Computed values

rutile TiO2 supercell (16 formula units) containing 1 oxygen vacancy and 2 Al substituting for Ti, lowest-energy ordering sampled, (101) thin film, biaxial misfit strain of -2%, P1 structure, undistorted rutile axes, clamped single domain at 0 K by LDA (remark: the same calculation in r2SCAN+rVV10 missed its lab check; the rutile cell can't hold a distortion that may lower it; for one orientation of the dopants; the cell is polar, so this may be a frozen ferroelectric's response; undoped rutile TiO2 comes out much too soft) => large-signal ε_r (E ⊥ film plane, ±1 MV/cm) 156, induced polarization along the film normal at E = 1 MV/cm (stiffer bias polarity) 13.19 μC/cm², dielectric energy storage density under 1 MV/cm perpendicular to the film for the stiffer field sign 5.82 J/cm³
Si40O40N18C10H14 model of amorphous SiOCN with 11 at.% hydrogen, one Kr atom, bottleneck of one cell, ring = 7 Si + 2 N + 5 O, d(bottleneck center–nearest atom) = 1.83 Å in the unperturbed host, guest–host d_min = 2.57 Å for Kr···O by r2SCAN+rVV10 (remark: the glass is a bond-switching model) => hop distance over the barrier 8.2 Å, net displacement of the most displaced host atom in the barrier-crossing event 0.1 Å, single-hop migration barrier from the shallower site (coarser settings) 3.80 eV, single-jump E_a from the more stable side (coarser settings) 3.80 eV
gas-phase dissociative ionization e⁻ + Hf(OiPr)4 → Hf(OiPr)3 + OiPr⁺ (rearranged) + 2 e⁻ by ωB97M-V//ωB97X-D3(BJ) (remark: not checked against measurements) => E_th (thermochemical, 0 K) 10.78 eV
the gas-phase dissociative ionization e⁻ + tBuOH → CH3C(CH2)(CH3)OH⁺ (rearranged) + H + 2 e⁻, parent molecule: tert-butanol by PBE0-D3(BJ)//ωB97X-D3(BJ) => E_th (thermochemical, 0 K) 9.99 eV
amorphous InGaZnO4 (cooled at 3 K/ps), Zn atom (neighbours O at 1.90, 1.92, 2.02 and 2.41 Å; nearest metal In at 3.01 Å; 2.5 Å from the defect) at an O vacancy (charge +2; the missing O was bonded to 2 In and 1 Zn; nearest metals In at 2.2 Å, Zn at 2.5 Å, Ga at 2.9 Å, In at 3.4 Å and Zn at 3.5 Å) by r²SCAN (remark: such values missed their lab check; a learned potential made the glass) => QCC C_Q for Zn-67 39.9 MHz, η (EFG) 0.79
elementary step CH2NH2* + * → CHNH2* + H* on Al3Ti(110) with Al termination by optB88-vdW//rev-vdW-DF2 (remark: not checked against measurements) => ΔE_r (each adsorbed species calculated separately) 0.73 eV
Si0.5Ge0.5(100)-(2×1), with one H on each dimer atom, reaction AsH3 → AsH2* + H* (opening one of the surface's Si-Ge bonds), 1.22 nm² cell, gas at 10 Pa by transition-state theory on HSE06-D3(BJ)//r2SCAN+rVV10 (remark: r2SCAN+rVV10 missed its lab check on sticking probabilities; one random arrangement of the alloy) => log10 of the site-normalized net reaction rate in s⁻¹ at 150 °C, with competing channels neglected -16.2, log10 of the site-normalized net reaction rate in s⁻¹ at 250 °C, with competing channels neglected -12.9, log10 of the site-normalized net reaction rate in s⁻¹ at 350 °C, with competing channels neglected -10.6, log10 of the site-normalized net reaction rate in s⁻¹ at 450 °C, with competing channels neglected -9.0
clean (001) surface of C54-TiSi2, reaction BuSH → C4H9S* + H* (by C-H scission; BuSH = butanethiol), simulation cell cross-section 1.57 nm² by RPBE//r2SCAN+rVV10 (remark: r2SCAN+rVV10 missed its lab check on barriers; other bonds change too; the slab has a lower form) => activation energy E_a referenced to the adsorbed state 1.21 eV, transition-state energy relative to the separated reactants 0.98 eV
overall reaction MoBr4(g) + 4 SiH3N(CH3)2(g) = MoSi2(s) + 4 HN(CH3)2(g) + 2 SiBr2(g) + 4 H2(g) by rev-vdW-DF2 (remark: this method missed its lab check, putting depositions too far uphill) => ΔE_rxn (electronic) -0.35 eV, free energy of reaction, ΔG_r, at 200 °C and a partial pressure of 1 bar for each gas -3.11 eV, free energy of reaction, ΔG_r, at 300 °C and a partial pressure of 1 bar for each gas -3.69 eV, free energy of reaction, ΔG_r, at 400 °C and a partial pressure of 1 bar for each gas -4.26 eV
MoP (space group P-6m2), Co on P's site by RPBE on r2SCAN geometries (remark: not checked against measurements) => solution energy of Co relative to bulk Co and bulk P 2.90 eV
adsorbed SiHF on Mo(111) by RPBE//rev-vdW-DF2 (remark: the same calculation in rev-vdW-DF2 missed its lab check; some starts fell apart, so it may be short-lived) => formation energy E_f with respect to gaseous HF, SiH4 and H2 -2.55 eV
cleavage of the Si-N bond in Si(OH)3-N(SiH3)2 (a Si3N4 model cluster) by aqueous F⁻, 3 added explicit waters, c(etchant) = 1 mol/L, along the associative path by r2SCAN-D4/SMD//B3LYP-D4 (remark: this method missed its lab check; ωB97M-V's Si-N barriers are far below those from measured etch rates) => Gibbs energy of activation at 25 °C taken as the largest increase from the reactants or any preceding minimum 68.7 kJ/mol, per-bond log10 TST rate (rate in s⁻¹) for 1 M etchant at T = 25 °C 0.8